Computed values

DFT-r2SCAN gives C on Y's site in YAl3N4 [Cm] (an ordered alloy) a C–N nearest-neighbour bond length for charge +1 of 1.39 angstrom and a Δr(C) from the lattice site, q = +1 of 0.77 angstrom.
DD-RSH-CAM gives carbon in an interstitial position (C_{i}) in w-AlN a C–N nearest-neighbour bond length for charge +4 of 1.34 angstrom, a C–N nearest-neighbour bond length for charge +2 of 1.16 angstrom, a C–N nearest-neighbour bond length for charge +1 of 1.23 angstrom, a C–N nearest-neighbour bond length for charge 0 of 1.31 angstrom, a C–N nearest-neighbour bond length for charge -1 of 1.41 angstrom and a C–N nearest-neighbour bond length for charge -2 of 1.53 angstrom.
DFT-HSE06 gives carbon in an interstitial position (C_{i}) in ScAl7N8 [Cm] (an ordered alloy) a C–N nearest-neighbour bond length for charge -2 of 1.49 angstrom.
DFT-r2SCAN gives C on N's site in GaAl7N8 [Cm] (an ordered alloy, on the 2a site with 3 Al + 1 Ga neighbours at a mean 1.91 Å) (remark: this charge state isn't settled) a C–N nearest-neighbour bond length for charge +5 of 1.21 angstrom, a Δr(C) from the lattice site, q = +5 of 1.88 angstrom, a C–Al nearest-neighbour bond length for charge +2 of 2.06 angstrom, a Δr(C) from the lattice site, q = +2 of 0.03 angstrom, a C–Al nearest-neighbour bond length for charge +1 of 1.96 angstrom and a Δr(C) from the lattice site, q = +1 of 0.05 angstrom.
DFT-r2SCAN gives carbon in an interstitial position (C_{i}) in α-Si3N4 a C–N nearest-neighbour bond length for charge +4 of 1.32 angstrom, a C–N nearest-neighbour bond length for charge +2 of 1.28 angstrom, a C–N nearest-neighbour bond length for charge +1 of 1.23 angstrom, a C–N nearest-neighbour bond length for charge 0 of 1.28 angstrom and a C–N nearest-neighbour bond length for charge -2 of 1.55 angstrom.
DFT-HSE06 predicts that a substitutional carbon impurity at the boron site (CB) in hexagonal BN has a C–N nearest-neighbour bond length for charge +1 of 1.36 angstrom, a Δr(C) from the lattice site, q = +1 of 0.00 angstrom, a C–N nearest-neighbour bond length for charge 0 of 1.40 angstrom, a Δr(C) from the lattice site, q = 0 of 0.01 angstrom, a C–N nearest-neighbour bond length for charge -1 of 1.48 angstrom and a Δr(C) from the lattice site, q = -1 of 0.47 angstrom.
DFT-HSE06 gives C on N's site in InAl7N8 [Cm] (an ordered alloy, on the 2a site with 4 Al neighbours at a mean 1.92 Å) (remark: this charge state isn't settled) a C–N nearest-neighbour bond length for charge +4 of 1.25 angstrom, a Δr(C) from the lattice site, q = +4 of 0.16 angstrom, a C–Al nearest-neighbour bond length for charge +1 of 2.00 angstrom, a Δr(C) from the lattice site, q = +1 of 0.11 angstrom, a C–Al nearest-neighbour bond length for charge 0 of 1.97 angstrom and a Δr(C) from the lattice site, q = 0 of 0.08 angstrom.
DFT-r2SCAN predicts that a substitutional carbon impurity at the silicon site (CSi) in sinoite (Si2ON2) (remark: this charge state isn't settled) has a C–N nearest-neighbour bond length for charge +1 of 1.38 angstrom and a Δr(C) from the lattice site, q = +1 of 0.68 angstrom.